Computed values

| Formula | Space group | Case | Theory | Remark | Activation energy for Sc-vacancy-mediated diffusion at equilibrium under Sc-rich conditions, referenced to the most stable site [eV] | Q (V_Sc mechanism, equilibrium, Al-rich, from the most stable site) [eV] |
|---|---|---|---|---|---|---|
| ScAl | Pm-3m | Bi solute, element-rich limits at μi = μi(pure element) or where a vacancy formation energy reaches zero, other compounds neglected | PBEsol on r²SCAN geometries | the same calculation in r2SCAN missed its lab check; may not be converged with the cell's size; this route is in doubt | 4.44 | 1.64 |